Cu2ZnSnSe3S (P1), F on S's site, in the growth that favours it most by r2SCAN with HSE06 band edges (remark: further charges may be stable) -> energy of formation for net charge +1 with the electron chemical potential at the VBM 0.79 eV, energy of formation for net charge -1 with the electron chemical potential at the VBM 2.05 eV